DFT results

We ran r²SCAN on the V3GaC2 (10-10) surface (P63/mmc) and found that its adsorption energy of O by r2SCAN is -1.434 eV.

We ran r2SCAN+rVV10 on Ba3ZrO5 (I4/mcm) and found that its bulk modulus is 70 GPa.

We ran r²SCAN on Zr5N6 (C2/m) and found that its net magnetic moment is 0.00 μB/atom.

We ran HSE06 on Pb3(PO4)2 (C2/c) and found that its calculated least direct gap is 4.61 eV, its calculated band gap with spin-orbit coupling is 4.34 eV, its density is 6.58 g/cm³ and its energy above competing phases is -23 meV/atom. In the lab, Pb3(PO4)2 (C2/c) shows a density of 7.45 g/cm³.

When Ca3Ag3Ga8 (Immm) is calculated with r²SCAN, the shear modulus is 42 GPa and the Young's modulus is 106 GPa.

When ScGa3N4 (Cm) is calculated with HSE06, the calculated band gap is 3.43 eV.

When the SnSe2 (101) surface (I-42d) is calculated with HSE06, as a correction to r2SCAN+rVV10 (remark: about 0.6 eV more on a face of like energy), the ionisation energy by HSE06 is 5.88 eV and the electron affinity by HSE06 is 3.88 eV. In experiments on SnSe2 (P-3m1), the electron affinity is 5.18 eV (n-type).

When Cu2MgGeTe4 (I-42m) is calculated with r2SCAN with spin-orbit coupling, the inversion energy by r2SCAN (negative if inverted) is 0.26 eV.